Calculations on Be vacancy in BeO (P42/mnm) (in the growth that favours it most) with r2SCAN with HSE06 band edges yield a ΔE_f(q = +3) with the Fermi energy at the VBM of 2.69 eV, a ΔE_f(q = +2) with the Fermi energy at the VBM of 2.86 eV, a ΔE_f(q = -1) with the Fermi energy at the VBM of 5.88 eV and a ΔE_f(q = -2) with the Fermi energy at the VBM of 9.30 eV.